First-principles data

Ta2WSiC4 (space group P3m1), +1.6% biaxial strain in the (0001) plane, other dimensions held; r²SCAN; DOS within ~0.2 eV of EF 0.483 states/eV per atom; strain energy per atom 9.673 meV/atom; average in-plane stress (σxx + σyy)/2 (tensile > 0) 7.160 GPa
LuBiO4 (space group C2/c, No. 15); BEEF-vdW; conduction-band effective mass 0.25 m_0